Computed values

compound & symmetry & functional & result & experimental value \\
\hline
NaCu$_{2}$P$_{2}$ & I4/mmm & r2SCAN & r2SCAN square-wire resistivity ρ (w = 8 nm, T = 300 K) 25.9 micro-ohm cm & - \\
Na$_{5}$Ba$_{2}$O & P$\bar{3}$m1 & r2SCAN+rVV10 & atomic volume 36.4 Å3/atom & - \\
monoclinic Rb2KLuF6 & - & r2SCAN & high-frequency relative permittivity 2.01; lowest optical phonon frequency at Γ 37 cm-1; top of the phonon spectrum at Γ with the LO–TO correction applied 482 cm-1 & - \\
Ba3N4 & C2 & r2SCAN & total magnetic moment per atom 0.05 μB/atom & - \\
Re$_{3}$Tc & P6$_{3}$/mmc & r2SCAN & ΔE$_{f}$ 0.00 eV atom⁻¹ & - \\
K$_{2}$BeSiSe$_{4}$ & I$\bar{4}$2m & r2SCAN & mass density 3.64 g/cc; energy above the convex hull of competing phases 46 meV per atom; cohesive energy 3.58 eV atom⁻¹ & - \\
Cu$_{3}$In$_{3}$Se$_{4}$Br$_{4}$ & P$\bar{4}$ & r2SCAN & ΔE$_{f}$ -0.65 eV atom⁻¹ & - \\
TlBiS2 & R-3m & HSE06 & computed energy band gap 0.93 eV & band gap = 0.4 eV \\